Simulation summary

compound & case & functional & remark & result \\
\hline
the reaction SiH2I2* → SiHI2* + H* on Si-terminated C54-TiSi2(111) precovered with 8.8 Si per nm² & 1.36 nm² cell & harmonic transition-state theory on RPBE//rev-vdW-DF2 & the reactant is unbound in this method, so this means little & lg(k$_{fwd}$/s⁻¹) at 200 °C 3.1; lg(k$_{fwd}$/s⁻¹) at 300 °C 4.8; lg(k$_{fwd}$/s⁻¹) at 400 °C 6.0 \\
gas-phase proton-transfer reaction Hf(CH$_3$O)I$_3$ + CH$_3$OH → Hf(CH$_3$O)$_2$I$_2$ + HI & - & transition-state theory with Eckart tunneling on r²SCAN-D4//ωB97X-D3(BJ) & the same calculation in ωB97M-V missed its lab check on rates & base-10 logarithm of the limiting high-pressure rate constant k$_∞$ in cm³ molecule⁻¹ s⁻¹ at 100 °C -14.2; base-10 logarithm of the limiting high-pressure rate constant k$_∞$ in cm³ molecule⁻¹ s⁻¹ at 200 °C -14.1; base-10 logarithm of the limiting high-pressure rate constant k$_∞$ in cm³ molecule⁻¹ s⁻¹ at 300 °C -14.1; base-10 logarithm of the limiting high-pressure rate constant k$_∞$ in cm³ molecule⁻¹ s⁻¹ at 400 °C -14.0 \\
gas-phase proton-transfer reaction SiF(OCH$_3$)$_3$ + HF → SiF$_2$(OCH$_3$)$_2$ + CH$_3$OH & - & ωB97X-D3(BJ) & - & molar activation entropy from infinitely separated reactants along the singlet reaction path at 1 bar and 298 K -158.5 J/(mol K); ZPE contribution to ΔH‡ relative to the separated reactants on the singlet surface 6.2 kJ/mol \\
elementary step HCOOH* + Cl* ⟶ HCOO* + HCl* on Cl-precovered Mo(321) at 7.2 Cl per nm² & surface cell area 1.11 nm² & harmonic transition-state theory on rev-vdW-DF2 & this method missed its lab check on clean surfaces' barriers; the barrier may be too high, as the path starts above the reactants' lowest state; the layer rearranges into a higher form than its reference, and a lower one may exist & log10(k$_{rev}$/s⁻¹) at 300 °C, per site at unit coverages 6.8 \\
hydroxylated α-cristobalite SiO$_2$(101) (single silanols, 4.9 OH/nm²) & band of the symmetric C-H stretch of CH2 bonded to two C (mixed with the C-H stretch of CH2 bonded to two C; the lower in wavenumber of 2 such; one mode per cell) at the reacting site after the step O-H* + Ir(EtCp)(cod) → O-Ir(cod)* + EtCpH (cod = 1,5-cyclooctadiene), cell area 1.6 nm² & DFT (PBEsol) & such values missed their lab check in r2SCAN+rVV10; another conformer than in r2SCAN+rVV10; the product may have lower forms & harmonic wavenumber 2927 1/cm \\
ZnO & Ag$_{Zn}$–Mg$_{Zn}$, charge 0, spin 1/2, about C1 symmetry, nucleus: Ag with 4 O at 2.08 to 2.29 Å, part of the defect and with the most spin & r²SCAN on HSE06 geometries & transition-metal guests' couplings missed their lab check; the orbital term is left out, and may be large & isotropic hyperfine coupling constant of ¹⁰⁷Ag 38.1 MHz; ¹⁰⁷Ag dipolar hyperfine coupling T (A$_∥$ = a$_{iso}$ + 2T) -21.2 MHz \\
the reaction CH3C* → CH2C* + H* on Hf/N-terminated HfN(100) & - & harmonic transition-state theory on optB88-vdW//rev-vdW-DF2 & the same calculation in rev-vdW-DF2 missed its lab check on barriers & lg(k$_{fwd}$/s⁻¹) at 200 °C 6.5; lg(k$_{fwd}$/s⁻¹) at 300 °C 7.6; lg(k$_{fwd}$/s⁻¹) at 400 °C 8.3; log10(k$_{rev}$/s⁻¹) at 300 °C, per site at unit coverages 3.4 \\
solution reaction HF + SiF$_3$(Ge(GeH$_3$)$_3$) → SiF$_4$ + GeH(GeH$_3$)$_3$ (solvent: water) & in pure water, 1 M undissociated molecules, continuum solvation only & ωB97M-V/C-PCM//B3LYP-D4 & checked against only a few measurements & Gibbs free energy of reaction at 25 °C -108.5 kJ/mol \\